Calculated properties

When AlH(CH3)2 + SiF4 → AlH(CH3)F + SiF3CH3 (gas-phase ligand exchange) is calculated with ωB97X-D3(BJ), the newly formed Al–F bond distance in product 1 is 1.66 Å, the Mayer bond order (MBO) of the newly formed Al–F bond in the first product is 1.06, the Hirshfeld charge of Al in the first product is 0.63 e, the length of the newly formed Si–C bond in the second product is 1.83 Å, the second-product Mayer bond order for the newly created Si–C bond is 1.18 and the partial atomic charge of silicon in the second product (Hirshfeld method) is 0.59 e. We ran ωB97X-D3(BJ) on the pre-reaction complex of the gas-phase ligand exchange In(CH3)F2 + Al(CH3)3 → In(CH3)2F + Al(CH3)2F (multiplicity = 1) and found that its r_Al–F (bond formed during the reaction) is 3.99 Å and its Mayer bond order for the aluminum–fluorine bond established in the course of the reaction is 0.00. We ran ωB97X-D3(BJ) on the pre-reaction complex of the gas-phase ligand exchange IrH3F3 + AlH3 → IrH4F2 + AlH2F (on the quartet potential energy surface) and found that its r_Al–F (bond formed during the reaction) is 1.80 Å and its Mayer bond order for the aluminum–fluorine bond established in the course of the reaction is 0.66. We ran ωB97X-D3(BJ) on PtH2F4 + AlH3 → PtH3F3 + AlH2F (gas-phase ligand exchange) and found that its length of the newly formed Al–F bond in the second product is 1.66 Å, its second-product Mayer bond order for the newly created Al–F bond is 1.08 and its partial atomic charge of aluminum in the second product (Hirshfeld method) is 0.61 e.